DFT results

NiGe<sub>2</sub> (Fm-3m, #225) was studied in DFT (r2SCAN), where its total magnetic moment per atom equals 0.0 μ_B/atom.
Within r2SCAN+U, VPbTl<sub>2</sub>O<sub>4</sub> (P2<sub>1</sub>/m, #11) is found to have a mass per unit volume of 6.97 g/cc and a signed distance to the hull of all other phases (positive above) of 70 meV/atom.
Within isotropic Eliashberg theory in r2SCAN, Ru3AlB2 (Pmm2) (spin-orbit: if heavy) is found to have an isotropic Eliashberg T<sub>c</sub> (r2SCAN, SOC-corrected where applicable) of 0.0 K.
Within DFT (r2SCAN), ordered CaGe<sub>0.5</sub>Si<sub>1.5</sub> (Imm2, #44) is found to have a mass per unit volume of 3.12 g/cc, a signed distance to the hull of all other phases (positive above) of 60 meV/atom, a cohesive energy per atom of 4.09 eV/atom and a N(E<sub>F</sub>) of 0.26 per eV per atom.
Within r2SCAN+rVV10, Na3W2O7 (P21/c) is found to have an E<sub>f</sub> of -2.3 eV/atom.
WAl<sub>4</sub>Sc<sub>2</sub>O<sub>12</sub> (R-3, #148) was studied in hybrid DFT (HSE06), where its calculated band-gap energy equals 4.4 eV.
Within DFT (r2SCAN), the (121) surface of GdAlO3 perovskite (Pnma) is found to have a VBM depth below vacuum of 6.6 eV.
Within LDA against the same mixture relaxed again, Os<sub>2</sub>IrTe<sub>6</sub> (Pnma, #62) (compare: mixture) is found to have a LDA energy relative to the mixture of competing phases of 17 meV/atom.